DFT results

crystal & system & functional & remark & bond length F-Xe [Å] & bond length F-Hf (to the surface) [Å] & height above the adsorbate-free surface's top heavy atom [Å] \\
\hline
fluorinated (-111) surface of monoclinic HfO₂ with 18.3 F atoms per nm² & F atom (bonded to Xe, and to Hf of the surface) of intact adsorbed XeF2, surface concentration Γ = 0.76 nm⁻² & r2SCAN+rVV10 & the surface is metastable, as it has a lower form; a bond of the surface opens & 2.13 & 2.20 & -0.1 \\